Simulation summary

With RPBE//rev-vdW-DF2, we obtain for the elementary step AlH(CH3)Cl* → AlH(CH3)* + Cl* at the Al/Ir-terminated (110) surface of IrAl (remark: a bond is so stretched that an adsorbate may be little more than its pieces) a reaction barrier measured from the adsorbed reactant of 0.32 eV.
Calculations on InAs:C (F-43m, N_C = 5.6×10²⁰ cm⁻³, 3.12% of As sites) (neutral dopant repeated periodically, cell clamped at the dopant-free r2SCAN+rVV10 lattice, SO coupling ignored) with HSE06 on r²SCAN geometries (remark: not checked against measurements) yield a VBM position above EF of 0.183 eV and a height of the conduction-band minimum (CBM) above the Fermi energy of 0.465 eV.
Calculations on the reaction ethanedithiol → C2H5S2* + H* (by C-H scission; ethanedithiol = 1,2-ethanedithiol) on Ru(0001) (clean surface) (in-plane cell area 1.01 nm²) with rev-vdW-DF2//r²SCAN+rVV10 (remark: not checked against measurements) yield an energy of the adsorbed products relative to the separated reactants, with surface annealing of -3.10 eV.
Calculations on Mo(CO)6(ads) on Si0.5Ge0.5(100)-(2×1)-Cl, with two Cl per dimer, one on each atom (intact molecule, surface coverage 0.82 nm^-2) with r²SCAN+rVV10 (remark: one random arrangement of the alloy) yield a shortest nonbonded O···Ge distance between adsorbate O and surface Ge of 3.29 Å and a largest Mo-C bond length change upon adsorption of -0.014 Å.
Calculations on an In atom (bonded to 5 O at 2.05 to 2.31 Å) in InGaZnO4 in a low-density amorphous state at 4.75 g/cm³ (quenched sample no. 5, free of defects) with r²SCAN with semicore states (remark: such values missed their lab check, which had only other elements; a learned potential made the glass) yield a ¹¹⁵In quadrupolar coupling constant C_Q of -286 MHz.
With harmonic transition-state theory on rev-vdW-DF2, we obtain for Nb(CO)4* dissociation to Nb(CO)3* + CO* on NbSi2(10-12)-Si (remark: this method missed its lab check on barriers; the surface itself rearranges) a log10 k_fwd (s⁻¹) at 200 °C of 7.3, a log10 k_fwd (s⁻¹) at 300 °C of 8.5 and a log10 k_fwd (s⁻¹) at 400 °C of 9.3.
With HSE06, we obtain for the point defect C_i in c-Si (charge -1, spin 1/2, about Cs symmetry, nucleus: Si with 4 Si at 2.36 to 2.44 Å, 5.72 Å from the atom with the most spin) a Voronoi spin population of the atom of 0.039 electrons, a s contribution to the site's PAW-sphere spin magnetisation of 0.008 electrons and a l = 1 component of the spin population in the atom's PAW sphere of 0.012 electrons.
Calculations on Ga adatom on a free-standing 1T-HfS2 monolayer with a nearest-neighbour S divacancy across the layer, one vacancy in the top and one in the bottom face with RPBE on r²SCAN+rVV10 geometries (remark: the same calculation in r2SCAN+rVV10 missed its lab check; may not be converged) yield an ETS (through-sheet penetration, free atom = 0) of -0.99 eV and an energy difference between the penetration transition state and an adatom on the pristine sheet, positive if the transition state is higher of 0.84 eV.
Calculations on MoOI4 adsorbate on Mo5Si3(110), Si-terminated with detailed balance with unit sticking on RPBE//rev-vdW-DF2 (remark: the same calculation in rev-vdW-DF2 missed its lab check on binding energies; some starts fell apart, so it may be short-lived) yield a log10 k_des(200 °C) in s⁻¹ of -5.1, a log10 k_des(300 °C) in s⁻¹ of -0.9 and a log10 k_des(400 °C) in s⁻¹ of 2.0.
With ωB97M-V//ωB97X-D3(BJ), we obtain for the gas-phase dissociation MoMeF3⁻ → MoMeF2 + F⁻ (remark: not checked against measurements) a ΔE of dissociation at 0 K of 3.08 eV.
Calculations on the removal of one surface atom as AlCl3(g) on initially bare NiAl(110), after adsorbing 13.0 Cl per nm² (0.92 nm² cell) with RPBE//r²SCAN+rVV10 (remark: not checked against measurements; a rebuilt layer, which a real surface needn't reach; an upper bound; r2SCAN+rVV10's magnetism here may be an artefact) yield a removal energy of the most easily removed site found, with surface species providing any ligands of -0.27 eV.
Calculations on one H2O molecule in fluorinated silica glass (SiOF) at 7 at.% F (simulated as Si36F8O68) (at one supercell's bottleneck, ringed by 8 Si and 8 O atoms and centred 2.32 Å from the nearest atom of the empty host, with a closest H–O contact of 1.85 Å) with r²SCAN+rVV10 (remark: the glass is a bond-switching model) yield a site-to-site jump distance across the barrier of 3.3 Å, a maximum displacement of any glass atom between the initial and final states of the hop of 0.2 Å, a ΔE‡ for that one hop from the shallower to the deeper site (coarser settings) of 0.13 eV and an energy barrier for that single jump from its lower-energy side at coarser settings of 0.26 eV.